KSe (P63/mmc) by PET-OMAD-S (machine-learned potential) -> average volume per atom 32.7 A^3/atom